Calculated properties

| Crystal | Symmetry | Functional | Result |
|---|---|---|---|
| Ga2Ti | I41/amd, tetragonal | DFT-r2SCAN | mean Bader basin volume (Ti) 11.3 Å³; mean Bader basin volume (Ga) 17.4 Å³ |
| PuCuNaTe3 | Cmcm, orthorhombic | r2SCAN+rVV10 | mean Bader basin volume (Na) 10.7 Å³; mean Bader basin volume (Cu) 16.0 Å³; mean Bader basin volume (Pu) 21.4 Å³; mean Bader basin volume (Te) 41.9 Å³ |